hexagonal lithium strontium orthophosphate by HSE06 => theoretical E_g^dir 6.39 eV
LaAcSe2I2 [R-3m] by HSEsol => theoretical E_g^dir 3.68 eV, density 5.49 g/cm³, formation energy ΔE_cp relative to the most competing phases 48 meV/atom
NaAu3S2 [R-3m] by HSE06 => theoretical E_g^dir 3.44 eV
hexagonal caesium tetrafluoroaluminate by HSE06 => theoretical E_g^dir 9.22 eV, density 3.97 g/cm³, formation energy ΔE_cp relative to the most competing phases -10 meV/atom
KNiCl3 [Imma] by HSE06 => theoretical E_g^dir 3.66 eV
As2Te2Se [R3m] by HSE06 => theoretical E_g^dir 0.60 eV
MgZn2P2 [P4_2/nmc] by HSEsol => theoretical E_g^dir 1.81 eV, density 3.78 g/cm³, formation energy ΔE_cp relative to the most competing phases 45 meV/atom
BaNi2(PO4)2 [R-3] by r2SCAN => theoretical E_g^dir 3.17 eV
SrCrF4 [I4/mcm] by HSE06 => theoretical E_g^dir 4.92 eV, density 4.01 g/cm³; vs observed: SrCrF4 (I-4c2): density 4.07 g/cm³ (X-ray density, X-ray diffraction)
SrLaTcN4 [P2_1] by HSE06 => theoretical E_g^dir 3.01 eV
LiNdTiO4 [P4/nmm] by HSE06 (remark: 4f levels left out) => theoretical E_g^dir 4.15 eV
RbK2Cd3Sb3 [R32] by HSEsol => theoretical E_g^dir 0.75 eV, density 4.53 g/cm³, formation energy ΔE_cp relative to the most competing phases 41 meV/atom
LiTl2Cl3 [Cmcm] by HSE06 => theoretical E_g^dir 3.79 eV
Fe2OCl4 [C2/m] by r2SCAN+rVV10 => theoretical E_g^dir 2.05 eV
alpha-BaZn2P2 by HSE06 => theoretical E_g^dir 0.94 eV
Ra2AcSbO6 [P63mc] by HSE06 => theoretical E_g^dir 4.29 eV, density 7.80 g/cm³, formation energy ΔE_cp relative to the most competing phases 90 meV/atom
K2Pd3S4 [Fddd] by HSE06 => theoretical E_g^dir 2.27 eV
SrCa2H4Te [R3m] by r2SCAN => theoretical E_g^dir 1.99 eV
double perovskite Cs2AgInF6 by HSE06 => theoretical E_g^dir 4.30 eV, density 5.21 g/cm³, formation energy ΔE_cp relative to the most competing phases -35 meV/atom
LiPt2AlO6 [R3] by HSE06 => theoretical E_g^dir 3.84 eV
FeF3 (iron trifluoride) [R32] by r2SCAN => theoretical E_g^dir 2.82 eV
NaFeS2 [R-3m] by r2SCAN+rVV10 => theoretical E_g^dir 0.63 eV
Tl2Pb2S3 [C2/c] by HSE06 => theoretical E_g^dir 1.50 eV
RuP4H4 [C2/c] by HSE06 => theoretical E_g^dir 2.29 eV
Ra4Cu3TeO12 [C2/m] by r2SCAN => theoretical E_g^dir 0.74 eV
Er2Cr4O15 [P-3] by r2SCAN+U (remark: 4f levels left out) => theoretical E_g^dir 2.15 eV
SrAuF [P4/nmm] by PBE0 => theoretical E_g^dir 1.44 eV, density 7.94 g/cm³, formation energy ΔE_cp relative to the most competing phases 103 meV/atom
RbZnUTe3 [Cmcm] by r2SCAN => theoretical E_g^dir 0.45 eV
TlCoMn3O8 [Cm] by HSE06 => theoretical E_g^dir 1.59 eV
Lu6TeO12 [R-3] by HSE06 => theoretical E_g^dir 4.63 eV
Ba3TaO4(AsO4) [R3m] by HSE06 => theoretical E_g^dir 6.24 eV
FeSiF6 [P-1] by r2SCAN+U => theoretical E_g^dir 3.54 eV